Calculated properties

Calculations on AsSO (I4/mmm) with SevenNet-0 (machine-learned potential) yield a formation energy of -0.28 eV/atom.
Calculations on CaScSn6 intermetallic (P4/mmm) with N12 yield a formation energy of -0.46 eV/atom.
Calculations on the barium cerium oxide Ba3Ce4O9 (R3) with MACE-MPA-0 (machine-learned potential) yield a formation energy of -3.16 eV/atom.
With DFT (PBEsol), we obtain for Pd5GeP (P4/mmm) a formation energy of -0.50 eV/atom.